Simulation summary

HSE06 ΔSCF on r2SCAN+rVV10 geometries gives a surface Zn atom (bonded to 3 O, and to O of the adsorbate; 1.1 Å below the adsorbate-free surface's top heavy atom) beside the adsorbed product of the step O-ZnEt* + H2O → O-Zn(OH)* + C2H6 (earlier: ZnEt2 binds at O-H and loses Et as C2H6) on amorphous InGaZnO4 surface at a coverage of 6.9 OH per nm² (coverage 0.86 × 10¹⁴ cm⁻²) (remark: its lab check passed, but had no case like this; one small patch, and a learned potential made the glass; the surface is metastable, as it has a lower form; the product may have lower forms) a Zn 2p3/2 core-level shift with respect to the substrate line of 0.38 eV.